Simulation summary

low-density amorphous InGaZnO4 (4.75 g/cm³) with one O atom replaced by N, at an O site with original bond lengths of 1.83 and 1.85 Å (Ga–O) and 1.90 Å (Zn–O) by HSE06 (relaxed in HSE06) (remark: a learned potential made the glass; not checked against measurements, and a related check on crystals missed; the RPA puts such levels lower in energy; one site in one model; includes a lasting rearrangement of the glass) -> (1+/1−) charge transition level below the CBM 0.92 eV